DFT results

Within r²SCAN, tetragonal LaPdGe2Si [#107] is found to have a DOS within ~0.4 eV of EF of 0.264 states/eV per atom.
monoclinic Ti2Co2SiGe [#11] (superlattice, 2/2 stacking) was studied in GGA-PBEsol, where its theoretical band gap Eg equals 0.00 eV.
Within MGGAC, Mn2FePb3 [Cmmm] is found to have a magnetic moment per atom of 1.53 μB/atom.
Within LDA, tetragonal Hf2SiGeO8 [#119] (superlattice, 1/1 stacking) (remark: doubtful: it includes the strain energy of another functional's geometry) is found to have an E_f of -3.31 eV/atom.
Within HSE, orthorhombic Ca2CdZnSe4 (calcium cadmium zinc selenide) [#25] is found to have a lattice constant a of 4.372 angstrom, a b of 8.784 angstrom, a lattice parameter c of 6.355 angstrom, a calculated density of 3.905 g/cc, a mean nearest-neighbour (NN) spacing of 2.627 angstrom and a Se–neighbour distance averaged over the 4 closest atoms of 2.712 angstrom.
Within HSE, orthorhombic LiBaCaCuO4 [#25] (superlattice, 2/2 stacking) is found to have a calculated density of 4.814 g/cc, a mean nearest-neighbour (NN) spacing of 2.058 angstrom, a lattice constant a of 3.442 angstrom, a b of 5.586 angstrom, a lattice parameter c of 11.19 angstrom and a Ca–neighbour distance averaged over the 8 closest atoms of 2.566 angstrom.
Within rMS-RPBEl, L12 Pt3Pb [Pm-3m] is found to have a DOS within ~0.4 eV of EF of 0.361 states/eV per atom.
orthorhombic Ti3Nb3Si2 (titanium niobium silicide) [#25] (superlattice, 1/1 stacking) was studied in MS-PBEl, where its optical reflectivity at a wavelength of 589 nm equals 57.04 %, its n at 589 nm equals 3.604, its extinction coefficient k at 589 nm equals 3.515, its n at 193 nm equals 1.683 and its extinction coefficient k at 193 nm equals 2.357.
Within GGA-PBEsol, tetragonal intermetallic AgCu2InBi2 [#115] is found to have an optical reflectivity at a wavelength of 589 nm of 71.86 %, a n at 589 nm of 1.935, an extinction coefficient k at 589 nm of 4.346, a n at 193 nm of 0.830 and an extinction coefficient k at 193 nm of 1.894.
Within LDA, monoclinic BaSrC4 (barium strontium carbide) [#8] (superlattice, 1/1 stacking) (remark: doubtful) is found to have an orientationally averaged effective hole mass (harmonic average) of 2.602 m_0.
Within GGA-PBEsol, PuSn2 [P6/mmm] is found to have a mean atomic volume of 24.8 A^3/atom.
Within PET-OMAD-S (machine-learned potential), rhombohedral PbCdSTe [#160] is found to have a mean atomic volume of 31.9 A^3/atom.